Computed values

[HSE06-D3(BJ)//r²SCAN+rVV10] methylated amorphous SiO₂ as a model for SiOCH, with 2.8 Si–CH₃ nm⁻² and 1.4 OH nm⁻², reaction [C4H12NSi]* + Ru(dmbd)(CO)3 → [C4H12NSi]Ru(dmbd)(CO)2* + CO (Ru(dmbd)(CO)3 = tricarbonyl(2,3-dimethylbutadiene)ruthenium) at a full inhibitor layer of bis(dimethylamino)dimethylsilane (bound by SiMe2(NMe2)2 + H* → SiC4H12N* + C2H7N; 0.7 per nm²), 1.45 nm² cell (remark: not checked against measurements; an unconfirmed saddle; one patch of a glass that a learned potential made; the slab may have a lower form): transition-state energy referenced to the reactants at infinite separation = 1.26 eV, reaction barrier from the adsorbed state = 1.93 eV
[PBE0-D3(BJ) on r²SCAN+rVV10 geometries] Al₂O₃ glass, reaction Al-O + CH3OH → Al-OCH3 + H-O of one molecule with one Al-O bond, lowest found in a search over such bonds (remark: barely checked against measurements; a learned potential made the glass; probably about 0.2 eV too low, to judge by coupled cluster on molecules; the search is unsure in glasses with a metal; the molecule may have easier ways to react; the attacked bond doesn't fully break; a higher saddle may lie on the way): E(TS) − E(free molecule) − E(empty glass) = 1.03 eV
[rev-vdW-DF2//r²SCAN+rVV10] clean (0001) surface of ruthenium, reaction HfCpCl3 → C5H4Cl3Hf* + H* (by C-H scission; HfCpCl3 = trichloro(cyclopentadienyl)hafnium) at a full inhibitor layer of aniline (bound by aniline → C6H6N* + ½ H2; 1.9 per nm²), 1.57 nm² cell (remark: not checked against measurements): transition-state energy referenced to the reactants at infinite separation = -1.02 eV, reaction barrier from the adsorbed state = 1.13 eV, ΔETS, inhibited minus uninhibited surface, each at its best site = 0.95 eV, ΔE_rxn (separated reactants → adsorbed products) = -1.51 eV
[optB88-vdW//r²SCAN+rVV10] bare Mo(110), reaction [C6H17N2Si]* + Mo(PhEt)2 → [C6H17N2Si]Mo(PhEt)* + PhEt (Mo(PhEt)2 = bis(ethylbenzene)molybdenum) at a full inhibitor layer of bis(dimethylamino)dimethylsilane (bound by SiMe2(NMe2)2 → SiC6H17N2* + ½ H2; 2.0 per nm²), 1.54 nm² cell (remark: not checked against measurements; a structure isn't fully relaxed; an unconfirmed saddle): transition-state energy referenced to the reactants at infinite separation = 1.46 eV
[r²SCAN+rVV10] bare TiN(100), reaction [C5H4N]* + Mo(NtBu)2(NMe2)2 → NMe2* + [C5H4N]Mo(NtBu)2(NMe2)* (Mo(NtBu)2(NMe2)2 = bis(tert-butylimido)bis(dimethylamido)molybdenum) at a full inhibitor layer of pyridine (bound by pyridine → C5H4N* + ½ H2; 4.5 per nm²), 1.78 nm² cell (remark: not checked against measurements; from a constrained structure, not a true saddle): transition-state energy referenced to the reactants at infinite separation = 4.47 eV, reaction barrier from the adsorbed state = 5.18 eV
[r²SCAN+rVV10] clean (110) surface of tungsten, reaction MoOCl4 → MoOCl3* + Cl* at a full inhibitor layer of butanethiol (bound by BuSH → C4H9* + S* + ½ H2; 2.7 per nm²), less one molecule per cell,, 1.48 nm² cell (remark: not checked against measurements): transition-state energy referenced to the reactants at infinite separation = -4.98 eV, reaction barrier from the adsorbed state = 0.09 eV
[rev-vdW-DF2//r²SCAN+rVV10] amorphous Si₃N₄ surface with 4.3 NH₂ nm⁻² and 4.3 NH nm⁻², reaction N-H* + Ru(EtCp)2 → N-Ru(EtCp)* + EtCpH (Ru(EtCp)2 = bis(ethylcyclopentadienyl)ruthenium) at a full inhibitor layer of acetic acid (bound by AcOH + NH2* → C2H3O2* + NH3; 4.3 per nm²), less one molecule per cell,, 1.16 nm² cell (remark: not checked against measurements; a spectator ligand has slipped on or left its metal; an unconfirmed saddle; its edge-sharing tetrahedra may be unusually reactive; one patch of a glass that a learned potential made; the slab has a lower form): transition-state energy referenced to the reactants at infinite separation = 2.26 eV, reaction barrier from the adsorbed state = 3.07 eV, ΔETS, inhibited minus uninhibited surface, each at its best site = 0.64 eV
[r²SCAN+rVV10] a-HfO₂ with a surface OH coverage of 6.7 per nm², reaction Mo(C6H6)2 → Mo(C6H6)* + C6H6, 1.19 nm² cell (remark: this method missed its lab check on barriers; a lower path may exist; a structure isn't fully relaxed; one patch of a glass that a learned potential made; the saddle covers only part of the step; the saddle may be that of another motion): transition-state energy referenced to the reactants at infinite separation = 0.50 eV
[r²SCAN+rVV10] SnF₄ surface with (001) orientation, ligand transfer F* + Al(CH3)3 → CH3* + AlF(CH3)2, which hands CH3 to a top Sn atom (originally bonded to 6 F), 1.65 nm² cell (remark: this method missed its lab check on barriers; a higher saddle may lie on the way; a lower path may exist): energy of the TS referenced to the separated reactants = -0.46 eV, reverse activation barrier relative to the adsorbed products = 2.62 eV, largest cumulative energy rise from any state to a later one on the reaction and desorption pathway = 1.09 eV
[optB88-vdW//r²SCAN+rVV10] a-TiO₂ with a surface OH coverage of 4.1 per nm², reaction O-H* + Ru(EtCp)2 → O-Ru(EtCp)* + EtCpH (Ru(EtCp)2 = bis(ethylcyclopentadienyl)ruthenium) at a full inhibitor layer of pyridine (bound by pyridine + H* → C5H6N*; 1.4 per nm²), 1.46 nm² cell (remark: not checked against measurements; one patch of a glass that a learned potential made; the reference layer relaxed to a lower form): transition-state energy referenced to the reactants at infinite separation = 0.98 eV, reaction barrier from the adsorbed state = 2.17 eV, ΔETS, inhibited minus uninhibited surface, each at its best site = 0.95 eV, ΔE_rxn (separated reactants → adsorbed products) = 0.19 eV, energy of the separated products relative to the separated reactants = 1.27 eV
[RPBE//r²SCAN+rVV10] clean (111) surface of copper, reaction C4H4N* + H2O → pyrrole + OH* at a full inhibitor layer of pyrrole (bound by pyrrole → C4H4N* + ½ H2; 4.0 per nm²), 1.48 nm² cell (remark: r2SCAN+rVV10 missed its lab check on layers' densities and losses): transition-state energy referenced to the reactants at infinite separation = 0.38 eV, ΔE_rxn (separated reactants → adsorbed products) = 0.27 eV, net reaction energy with reactants and products at infinite separation and the surface annealed = -0.56 eV
[r²SCAN+rVV10] bare Pt(111), reaction Hf(NMe2)4 → C8H23HfN4* + H* (by C-H scission; Hf(NMe2)4 = tetrakis(dimethylamido)hafnium) at a full inhibitor layer of aniline (bound by aniline → aniline*; 1.8 per nm²), less one molecule per cell,, 1.67 nm² cell (remark: not checked against measurements): transition-state energy referenced to the reactants at infinite separation = -1.73 eV, reaction barrier from the adsorbed state = 1.00 eV, ΔETS, inhibited minus uninhibited surface, each at its best site = 1.80 eV, ΔE_rxn (separated reactants → adsorbed products) = -2.27 eV
[r²SCAN+rVV10] Si₅₂N₅₆H₁₆ supercell representing Si-rich amorphous SiN:H with 13 at% H, reaction Si-N + HF → Si-F + H-N of one molecule with one Si-N bond, at one 1.75 Å bond picked as typical, with the attacked Si bonded to 1 H and 3 N, and the leaving N to 3 Si at angles of 108° and 125° to the bond (remark: barely checked against measurements; the glass is a bond-switching model; probably about 0.2 eV too low, to judge by coupled cluster on molecules; the attacked bond doesn't fully break): E(TS) − E(free molecule) − E(empty glass) = 0.63 eV, ETS − E(lowest state of the molecule beside the bond) = 1.16 eV
[rev-vdW-DF2//r²SCAN+rVV10] a-Ta₂O₅ with a surface OH coverage of 4.7 per nm², reaction MoCl5 → MoCl4* + Cl* at a full inhibitor layer of butanethiol (bound by BuSH + OH* → C4H9S* + H2O; 3.1 per nm²), 1.27 nm² cell (remark: not checked against measurements; an unconfirmed saddle; one patch of a glass that a learned potential made; other bonds change too; the slab has a lower form): transition-state energy referenced to the reactants at infinite separation = -0.03 eV
[rev-vdW-DF2//r²SCAN+rVV10] bare m-ZrO₂(1̄11), reaction Hf(NEtMe)4 → Hf(NEtMe)3* + NEtMe* (dissociative adsorption), 1.33 nm² cell (remark: r2SCAN+rVV10 missed its lab check on barriers; a lower path may exist; crowded by its periodic images): apparent barrier referenced to separated reactants = -2.06 eV, reverse barrier = 0.27 eV
[r²SCAN on r²SCAN+rVV10 geometries] non-crystalline SiBCN with 8 atom % H (represented by Si₂₈B₂₄N₅₄C₈H₁₀), reaction Si-C + H2 → Si-H + H-C of one molecule with one Si-C bond, at one 1.9 Å bond picked as typical, with the attacked Si bonded to 3 N and 1 C, and the leaving C to 2 B and 2 Si at angles of 99°, 107° and 119° to the bond (remark: barely checked against measurements; the glass is a bond-switching model; other bonds change too; this glass's gap and easiest reactions may be those of defects; probably about 0.2 eV too low, to judge by coupled cluster on molecules): E(TS) − E(free molecule) − E(empty glass) = 3.49 eV, ETS − E(lowest state of the molecule beside the bond) = 3.57 eV